Computed values

* CH2C(CH2)CH2O/Ru(10-15): rev-vdW-DF2 shortest bond from adsorbate C to surface Ru 2.12 Å, shortest bond from adsorbate O to surface Ru 1.92 Å, longest C-C bond length within the adsorbate 1.52 Å, C-O bond length within the adsorbate 1.42 Å